Ti2Ru3Ga (P-3m1)
functional: SOGGA
electronic DOS in a window of about ±0.4 eV centered on the Fermi energy: 0.588 states/eV per atom

NbCuAl (I4mm, #107), neutral copper on the niobium site (CuNb), 27-atom cell
functional: DFT-PBEsol
electronic DOS in a window of about ±0.4 eV centered on the Fermi energy: 0.431 states/eV per atom